Calculated properties

Li$_3$CuAt$_4$ [I-42m] was studied in r2SCAN shifted to the HSE06 gap + spin-orbit coupling, where its ordinary refractive index at 589 nm equals 2.13 and its index of refraction for c-polarized light (589 nm) equals 2.12. Within r2SCAN+rVV10 shifted to the HSE06 gap, KAgTe [P6$_3$/mmc] is found to have a refractive index extrapolated to infinite wavelength of 2.53, an ε$_∞$ of 6.43, a refractive index at 589 nm of 2.95, a static electronic birefringence of 0.576, a Δn at 589 nm of 0.986 and a threshold energy for direct absorption of 1 per micrometer of 1.44 eV.